First-principles data

Within DFT (PBE), LaY<sub>3</sub>Al<sub>4</sub>O<sub>12</sub> in Im-3m is found to have a formation enthalpy of -3.19 eV per atom. AgCu3O2 in R-3m was studied in MACE-MPA-0 (machine-learned potential), where its formation enthalpy equals -0.44 eV per atom. Within BLYP, TaNb3N4 in C2 (remark: doubtful: it includes the strain energy of another functional's geometry) is found to have a formation enthalpy of -1.02 eV per atom. Within MACE-MPA-0 (machine-learned potential), Al<sub>5</sub>InSb<sub>6</sub> in P31m is found to have a formation enthalpy of -0.16 eV per atom. NiCuSe<sub>2</sub>S<sub>2</sub> in P2/m was studied in DFT (PBEsol), where its formation enthalpy equals -0.21 eV per atom. ordered Zn<sub>0.375</sub>Cd<sub>0.625</sub>S<sub>0.5</sub>Se<sub>0.25</sub>Te<sub>0.25</sub> in Cm was studied in PET-MAD-S 1.6 (machine-learned potential), where its formation enthalpy equals -0.75 eV per atom. Within MACE-MPA-0 (machine-learned potential), ordered In<sub>0.75</sub>Ga<sub>0.25</sub>Te in I422 is found to have a formation enthalpy of -0.28 eV per atom. Within PET-OMat-S (machine-learned potential), ordered In<sub>0.5</sub>Ga<sub>0.5</sub>P<sub>0.5</sub>As<sub>0.5</sub> in R3m is found to have a formation enthalpy of -0.24 eV per atom.